First-principles data

When the O 1s core level of WO₂ (tungsten dioxide) (P4₂/mnm, No. 136) is calculated with r2SCAN+U (remark: The crystal has few states at the Fermi level, so the lifted electron may raise that level in the supercell, and the energy with it. In r2SCAN such crystals' lines lay up to 0.8 eV above those with the electron taken out), the binding energy with respect to E_F is 530.34 eV.